DFT (LDA) run on VTaO₄ (I4₁md, No. 109), -1% (001) biaxial strain finished: DOS within ~0.4 eV of EF = 0.384 states/eV per atom, spin polarization P close to the Fermi level = 86.54 %, largest atomic spin magnetic moment = 1.696 Bohr magnetons
DFT (LDA) run on ordered ZrAs₁.₂₅P₀.₇₅ (Pm, No. 6), applied [010]–[100] shear of +0.75% finished: DOS within ~0.4 eV of EF = 0.188 states/eV per atom, E_strain = 0.377 meV/atom, shear stress = 0.911 GPa
r²SCAN+rVV10 run on ZrHf5N6 (C2/m) finished: DOS within ~0.4 eV of EF = 0.276 states/eV per atom
DFT-r2SCAN run on FePdOSe (Pm, No. 6) finished: DOS within ~0.4 eV of EF = 0.659 states/eV per atom